Computed values

Crystal & Space group & System & Functional & Remark & E$_{form}$ [eV] \\
\hline
Ir1 Mg4 Rh3 & No. 166 & $\mathrm{Ir_{Mg}}^{0}$ (next to 3 Ir and 5 Rh), 32-atom supercell, referenced to the pure elements & r2SCAN+SOC & doubtful: it includes the strain energy of another functional's geometry & 0.68 \\